* In2B2PAs3 (Cm), +0.75% biaxial strain in the (010) plane: HSE03 theoretical bandgap 0.27 eV
* C4Si2TiW (P3m1), P3m1 configuration, 40% heteroatomic pairs: GGA-PBEsol theoretical bandgap 0.00 eV
* BrCl2Na3 (P-3m1): GW (G₀W₀@PBE) theoretical bandgap 7.05 eV
* V2Al (Fmmm): HSE theoretical bandgap 0.00 eV